Computed values

Task: estimate the B3LYP-D4/C-PCM result for the intermediate in the aqueous oxidation of the Si-C bond of Si(OH)F2-CH3 (a cluster model of a low-k organosilicate) by H2SO5 (3 further explicit waters, etchant at 1 mol/L, its parts already together, multistep oxidation; at this point: adduct).
Answer: length of the Si–C bond to the leaving group 1.857 angstrom

Task: estimate the HSE06 result for the Si-F pair (Si_Y–F_O) in cubic Y2O3 (in its lowest form at each charge) (remark: its two charges lie on unlike sites or axes; not checked against measurements).
Answer: ε(+2/0) − E_VBM at ΔV/V = -1.5% (hydrostatic) 4.377 eV, ε(+2/0) − E_VBM at ΔV/V = +1.5% (hydrostatic) 4.257 eV, thermodynamic transition level +2/0 above the valence band edge for -2% biaxial strain on (001), in the most stable defect orientation 4.372 eV, thermodynamic transition level +2/0 above the valence band edge for +2% biaxial strain on (001), in the most stable defect orientation 4.203 eV, Fermi level above E_V at which the stable charge state changes between +2 and 0, for the lowest-energy defect orientation at -1% strain under uniaxial stress along [110] 4.293 eV and Fermi level above E_V at which the stable charge state changes between +2 and 0, for the lowest-energy defect orientation at +1% strain under uniaxial stress along [110] 4.266 eV

Task: estimate the B3LYP-D4/C-PCM result for the aqueous cleavage of the Ge-O bond of Ge(OH)3-OGe(OH)3 (a cluster model of GeO2) by H3PO4 (no further explicit waters, etchant at 1 mol/L, associative path) (remark: this method missed its lab check).
Answer: free-energy increase ΔG at 25 °C between the two states identified by ωB97M-V as setting the barrier 52.0 kJ/mol

Q: What does HISS give for interstitial O near the a-HfO2/a-Al2O3 interface (1.7 Å into the amorphous Al2O3 from interface 1, bonded to 2 Al + 1 Hf at charge +2, bonded to 3 Al at charge -2) (remark: one site in one model; a metastable level in HSE06; includes a wider rearrangement of the stack; its depth differs with its charge; the same calculation in HSE06 missed its lab check)?
A: The thermodynamic charge-state transition energy (-1/-2) measured from the valence band top of amorphous HfO2 is 2.15 eV.

Task: estimate the RPBE//r²SCAN+rVV10 result for the ligand transfer F* + B(CH3)3 → CH3* + BF(CH3)2, which hands CH3 to a top Zn atom (originally bonded to 5 F) on (110) ZnF2 surface (1.65 nm² cell) (remark: not checked against measurements).
Answer: adsorption energy before reaction (negative if bound) 0.44 eV, overall reaction energy, separated reactants to separated products 0.60 eV, reaction energy to the adsorbed products, referenced to the separated reactants, excluding desorption 0.68 eV and desorption energy (E_des) of the gas-phase product -0.08 eV

Q: What does PBE0-D4//rev-vdW-DF2 give for solid V(C11H16N)2 (C11H16N has SMILES CN1CCC(c2ccc[cH-]2)CC1) (molecular crystal, space group P-1, 2 formula units per primitive cell) (remark: the same calculation in rev-vdW-DF2 missed its lab check on differences between like compounds)?
A: The static-lattice sublimation energy is 130.0 kJ/mol, the heat of sublimation at 298 K (approximated as static energy − 2RT) is 125.0 kJ/mol and the D4 term of the sublimation energy excluding zero-point and thermal effects is 145.2 kJ/mol.

Q: What does r2SCAN give for an O atom (bonded to 1 In, 2 Ga and 1 Zn; 2.82 Å from the defect) at an O vacancy (charge +2; the missing O was bonded to 2 In and 1 Zn; nearest metals In at 2.3 Å, Zn at 2.6 Å, Zn at 2.8 Å, In at 2.9 Å and Zn at 3.2 Å) in amorphous In-Ga-Zn oxide (In:Ga:Zn = 2:1:2) (remark: such values missed their lab check; a learned potential made the glass)?
A: The ¹⁷O C_Q is 2.02 MHz and the electric-field-gradient (EFG) asymmetry η is 0.79.

Q: What does ωB97M-V/C-PCM//B3LYP-D4 give for the aqueous oxidation of the Ge-Ge bond of Ge(GeH3)2(OH)-GeH3 (a cluster model of germanium) by H2SO5 (3 further explicit waters, etchant at 1 mol/L, its parts already together, one-step oxidation) (remark: this method missed its lab check)?
A: The Gibbs free energy of association of the separated reactants into the reactant complex at 25 °C is 8.5 kJ/mol and the relative Gibbs energy of the post-reaction complex (25 °C, separated reactants as zero) is -373.0 kJ/mol.

Task: estimate the r²SCAN ΔSCF on HSE06 geometries result for an O atom (bonded to 1 H at 1.00 Å and 2 Ga at 1.80 to 2.00 Å; bonded to the added H; 2.4 Å into the amorphous InGaZnO4 from the interface) at an O vacancy with added 2 H (charge +4; 1.9 Å into the amorphous InGaZnO4 from the interface) in a stack of a-Al2O3/a-InGaZnO4 stack (remark: atoms' shifts narrowly missed their lab check; one small model of the interface; includes a wider rearrangement of the stack; atoms move off their sites; the passivant doesn't stay bonded at the defect).
Answer: O 1s core-level shift with respect to the mean binding energy in the interior of a-InGaZnO4 without the defect 2.66 eV

Q: What does CCSD(T)//ωB97X-D3(BJ) give for the gas-phase dissociative ionization e⁻ + SeMe(NiPr2) → Se(NiPr2)⁺ + CH3 + 2 e⁻ (remark: not checked against measurements)?
A: The thermochemical threshold at 0 K is 9.33 eV.

Q: What does PBE0-D3(BJ) on r²SCAN+rVV10 geometries give for the reaction Si-O + H2 → Si-H + H-O of one molecule with one Si-O bond in amorphous SiOₓ with x = 1.5 (modelled as Si44O66) (at one 1.63 Å bond picked as typical, with the attacked Si bonded to 3 O and 1 Si, and the leaving O to 2 Si at an angle of 146° to the bond) (remark: not checked against measurements; the glass is a bond-switching model)?
A: The energy of the pre-reaction complex relative to the gas-phase molecule and the bare glass is -0.11 eV.

Q: What does HSE06 on r²SCAN+rVV10 geometries give for a bilayer of GaSe-type Ga2SeTe (Te-Ga-Ga-Se from the bottom) on SnSe2 in AbC BaaB stacking (sites lettered from the bottom, anions in capitals, strained to a common lattice) (remark: not checked against measurements)?
A: The valence-band maximum (VBM) at Γ vs. vacuum above the slab is -5.688 eV, the contribution of layer 1 from the bottom to the valence band maximum is 0.00 %, the contribution of layer 2 from the bottom to the valence band maximum is 100 %, the E_CBM(M) − E_vac (top side) is -5.437 eV, the proportion of the conduction-band-edge state localised in layer 1 from the bottom is 98 % and the proportion of the conduction-band-edge state localised in layer 2 from the bottom is 2 %.

Q: What does HSE06 give for a regular Si-Si bond with 2 added Cl in the interfacial region of nitrided SiO2 on Si(001) (1.2 Å into the Si from interface 1) (remark: one site in one model; one charge is only metastable; includes a wider rearrangement of the stack; the defect moves or rebonds away from this site; this method missed its lab check)?
A: The thermodynamic transition level ε(+2/0) relative to the Si valence band maximum is -0.07 eV.

Q: What does RPBE give for Cr at the [1-100](11-24) STGB in hcp Ru (tilt axis [1-100], boundary plane (11-24)) (one solute atom per 0.65 nm²) (remark: the same calculation in r2SCAN missed its lab check)?
A: The segregation energy at the preferred site with respect to the substitutional position in bulk Ru (negative = exothermic) is -0.36 eV.

Task: estimate the r²SCAN on PBEsol geometries result for F randomly substituted for Ni in Ni2Si in No. 62 (6.2 per 100 lattice sites, or 9% of the Ni sites) (remark: many defects may have changed form on relaxing).
Answer: density of states at the Fermi level 0.38 states/(eV atom)

Q: What does r²SCAN+rVV10 give for (001)-oriented polar orthorhombic Hf0.5Zr0.5O2 (space group Pca2_1) between short-circuited titanium-terminated TiN(111) electrodes (8 cation planes thick, ordered alloy, rock-salt TiN strained to fit the film, abrupt single-domain model, polarization counted from cubic fluorite, with 1 O added for each outermost cation at its top interface, at the bottom electrode) (remark: this method missed its lab check; a band edge is near the Fermi level in r2SCAN+rVV10, so carriers may spill into the film; includes any change in the interface's bonding)?
A: The screening length λ_eff is 0.048 angstrom.

Q: What does r²SCAN+rVV10//rev-vdW-DF2 give for atomic H adsorbed on Si-terminated NiSi2(111) precovered with 6.1 I per nm² (1.15 nm² cell) (remark: the same calculation in rev-vdW-DF2 missed its lab check on clean surfaces)?
A: The formation energy with H2(g) as the reference state is -0.41 eV and the change in adsorption energy relative to the clean surface (positive = weaker binding) is 0.01 eV.

Task: estimate the RPBE//r²SCAN+rVV10 result for the etch step (*N)SiF3 + HF(g) → *NH + SiF4(g) (HF breaking the last Si-N back bond; once the site has reacted with 2 HF; the site also has a dative bond to *NH2) on β-Si3N4(10-10) with 4.5 NH2 and 4.5 NH per nm² (1.32 nm² cell) (remark: r2SCAN+rVV10 missed its lab check on barriers).
Answer: reaction barrier measured from the adsorbed initial state 1.31 eV, barrier height relative to the separated reactants 0.83 eV and activation energy of the reverse reaction starting from the adsorbed products 1.97 eV

Task: estimate the HSE06 on r²SCAN geometries result for an O atom (bonded to 1 In and 2 Ga; 2.86 Å from the defect) at an O vacancy (charge +2; the missing O was bonded to 1 In and 2 Ga; nearest metals Ga at 2.2 Å, Ga at 2.4 Å, Ga at 2.8 Å, Ga at 2.8 Å and In at 2.9 Å) in amorphous In-Ga oxide (In:Ga = 1:5) (remark: such values missed their lab check; a learned potential made the glass; the sign means little, as η is near 1).
Answer: ¹⁷O C_Q 4.88 MHz

Q: What does r²SCAN+rVV10 give for SiMe3(NMe2) adsorbed on AlN(0001), with three F for every four top Al atoms (coverage 1.00 per nm², intact) (remark: the slab has an unscreened polarization field; a bond of the surface opens)?
A: The net Bader charge of the adsorbate is 0.10 e and the shift in the local vacuum level above the surface upon adsorption is -0.41 eV.

Q: What does r²SCAN+rVV10 give for the reaction O-SbBr2* + H2O → O-SbBr(OH)* + HBr (co-reactant's ligand exchange; following O-H* + SbBr3 → O-SbBr2* + HBr; the grafted Sb is bonded to one O of the surface) on hydroxylated α-cristobalite SiO2(101) with 4.9 single silanols per nm² (1.63 nm² cell) (remark: not checked against measurements)?
A: The adsorption energy before reaction (negative if bound) is -0.76 eV, the reaction energy ΔE, separated reactants → separated products is 0.52 eV, the reaction energy to the adsorbed product state, referenced to the separated reactants, before desorption is 0.16 eV and the E_des of the gaseous product is 0.36 eV.

Q: What does r2SCAN give for Rh-site Cd (Cd_Rh) in AlRh in No. 221 (rich limits set by the pure elements or spontaneous vacancies, ignoring other compounds) (remark: not checked against measurements; may not be converged with the cell's size)?
A: The heat of solution of bulk cadmium at the Rh-rich limit is 3.74 eV and the heat of solution of bulk cadmium at the Al-rich limit is 1.96 eV.

Task: estimate the HSE06 result for B-site Mn (Mn_B) in zinc blende BN (charge -1, spin 5/2, about Td symmetry, nucleus: N with 4 B at 1.54 to 1.57 Å, 3.99 Å from the atom with the most spin, mean of 12 alike).
Answer: isotropic ¹⁴N hfcc 0.88 MHz, dipolar hyperfine coupling T of ¹⁴N (A∥ = A_iso + 2T) 0.15 MHz, ¹⁴N NQCC -0.54 MHz, EFG asymmetry (V_xx − V_yy)/V_zz 0.02, atomic spin population (Voronoi partitioning) 0.007 electrons and integrated s spin density inside the atomic PAW sphere 0.001 electrons

Q: What does rev-vdW-DF2 give for an ordered monolayer of the thiol C4H10S (R-SH → RS* + ½ H2, R = butyl) on bare Pd(111) surface (4.36 molecules per nm², 2 per cell) (remark: not checked against measurements; r2SCAN+rVV10's magnetism here may be an artefact)?
A: The grafting energy per molecule from the vapour onto the ungrafted surface (favourable when negative) is -1.83 eV, the monolayer formation energy per unit area from the uncoated surface and the gas (negative if favourable) is -8.0 eV/nm² and the bare-surface work function Φ_0 is 5.56 eV.

Q: What does r2SCAN give for Ga-site W (W_Ga) in ordered Ga0.75Al0.25P in No. 215 (an ordered alloy) (remark: the spin is unsure)?
A: The unpaired electron number in the q = +1 state is 2, the unpaired electron number in the q = 0 state is 1, the unpaired electron number in the q = -1 state is 0.0, the m_loc(W), q = +1, PAW-sphere projection is 1.49 μB and the m_loc(W), q = 0, PAW-sphere projection is 0.76 μB.

Task: estimate the PBEsol (partly with r²SCAN force constants) + T-matrix and Boltzmann transport result for Ir on Ge's site in diamond-cubic Ge in Fd-3m (neutral, 1 unpaired electron) (remark: the same calculation in r2SCAN missed its lab check; leaves out scattering by the defect's spin or reorientation; from a small supercell, whose images affect the defect strongly; the host's gap nearly or wholly closes in this functional; sensitive to a small gap between the defect's levels).
Answer: critical defect concentration for a 10% drop in κ_L at 300 K 5.3e+18 per cm³ and critical defect concentration for a 50% drop in κ_L at 300 K 1.1e+20 per cm³

Task: estimate the RPBE-D3//r²SCAN+rVV10 result for CO2 on Si(100)-(2×1) where every dimer carries one NH2 on one atom and one H on the other, the NH2 always on the same side of the row (coverage 0.85 per nm², reacted: 1 of its O on 1 Si, its C on 1 Si, inserted into a surface bond, and in the surface 1 Si-Si bond opened) (remark: not checked against measurements; other products may be lower).
Answer: energy change on reactive adsorption of the gas-phase molecule (negative if exothermic) -0.36 eV

Q: What does ωB97M-V/SMD//B3LYP-D4 give for the aqueous cleavage of the B-O bond of B(OH)2-OSi(OH)3 (a cluster model of borosilicate glass) by water (4 further explicit waters, in pure water, associative path) (remark: this method missed its lab check)?
A: The ΔE_el(separated reactants → product complex) is -55.3 kJ/mol.

Task: estimate the transition-state theory on PBEsol with r²SCAN+rVV10's prefactor result for B_1 on Al(110) (remark: the same calculation in r2SCAN+rVV10 missed its lab check on barriers; the prefactor is assumed, and may be tenfold off).
Answer: single-path hopping rate in the most favourable direction at 25 °C 130 s⁻¹, single-path hopping rate in the most favourable direction at 100 °C 20000 s⁻¹, single-path hopping rate in the most favourable direction at 250 °C 6.5e+06 s⁻¹ and single-path hopping rate in the most favourable direction at 400 °C 1.6e+08 s⁻¹

Task: estimate the r2SCAN result for the recoil ejection of HfF from the surface of m-HfO2(001), bare and reconstructed, then with O replaced by 2 F at 0.9 per nm² (kick along the outward normal to the group HfF as a whole with ligands that it shared with its neighbours, which has 5 Hf-O and 1 F-Hf bonds to the surface and whose Hf lies 1.20 Å below the highest atom, 1.06 nm² cell at 0 K) (remark: on a coarse k-mesh that may miss the band edges).
Answer: theoretical slab band gap before the recoil 4.29 eV

Q: What does r²SCAN+rVV10//rev-vdW-DF2 give for the reaction Ru(chd)(CO)3* → Ru(cyclo[CH2CHCHCHCHCH])(CO)3* + H* on Al-terminated RuAl(100) precovered with 4.3 C2H5 per nm² (1.61 nm² cell, chd: 1,3-cyclohexadiene) (remark: the same calculation in rev-vdW-DF2 missed its lab check on clean surfaces' barriers; the barrier may be too high, as the path starts above the reactants' lowest state; no saddle was found on the path)?
A: The energy of the highest point on the proposed path relative to the adsorbed reactant is 2.31 eV and the highest energy on the proposed pathway, relative to the vapor-phase reactant is 1.49 eV.

Q: What does r2SCAN give for a Si dangling bond (Si₂Ge back-bonds) near the interface of SiO2 with Si0.5Ge0.5(001) strained to the Si lattice (0.8 Å into the Si0.5Ge0.5 from interface 2, total charge 0, reaction: Si-H + H2O → Si-OH + H2) (remark: one path at one site in one model; not checked against measurements)?
A: The forward activation energy is 1.21 eV, the reverse energy barrier is 1.38 eV and the ΔE_rxn is -0.17 eV.